First-principles data

| Formula | Symmetry | System | Functional | Remark | Computed bandgap [eV] | experimental value |
|---|---|---|---|---|---|---|
| Mg3Hg2ZnS6 | P3m1 | - | DFT (PBE) | - | 1.00 | - |
| NbTaO5 | P21/m, no. 11 | - | DFT (PBEsol) | - | 2.08 | - |
| SnAl2BaO6 | R32, no. 155 | - | HSE06@PBE | - | 1.71 | - |
| hexagonal GST-147 | P-3m1, no. 164 | - | HSE03 | - | 0.40 | GeSb4Te7 (amorphous): optical gap 0.5 eV (film, optical transmission) |
| cubic tin telluride | - | - | hybrid DFT (HSE06) | - | 0.24 | band gap 0.18 eV (NaCl type, 300 K) |
| L12 ZnPt3 | - | +3% uniaxial deformation along [001], cell otherwise fixed | AM05 | - | 0.00 | - |
| calcium phosphide | P-3m1, no. 164 | - | GW (G₀W₀@PBE) | - | 1.89 | - |
| mercury(I) tellurite | Pma2, no. 28 | - | HSE06@PBE | doubtful: the step to a band edge, which was taken from another method's bands, may not hold here | 2.80 | - |
| Al8Mn4Sc | I4/mmm, no. 139 | +1% [100] uniaxial strain | DFT (PBEsol) | - | 0.00 | - |
| SnGe3Si2As8 | Pm, no. 6 | - | DFT (LDA) | - | 0.00 | - |
| GaZn2CuS4 | I-42m, no. 121 | +2% uniaxial deformation along [001], cell otherwise fixed | DFT (PBEsol) | - | 1.20 | - |
| CsSbNb2O7 | P4/mmm, no. 123 | - | DFT (PBEsol) | - | 1.49 | - |